Calculated properties

[DFT-r2SCAN] amorphous In-Ga-O with In:Ga = 3:1, O atom (bonded to 1 In and 2 Ga; to 2 In and 2 Ga without the defect; 2.57 Å from the defect) at an O vacancy holding one H (charge +1; as H on metal; the missing O was bonded to 1 In and 2 Ga; nearest metals Ga at 1.7 Å, In at 2.2 Å, Ga at 2.4 Å, Ga at 2.7 Å and Ga at 3.5 Å) (remark: such values missed their lab check; a learned potential made the glass): ¹⁷O NMR quadrupolar coupling parameter C_Q = 5.31 MHz, EFG asymmetry parameter η = 0.74
[optB88-vdW//rev-vdW-DF2] surface reaction CH3CCC(CH3)O_ads → CH3CCCCH3_ads + O_ads on single-crystal Mo(110) (remark: not checked against measurements): surface reaction energy ΔE, each adsorbate in its own cell = -1.40 eV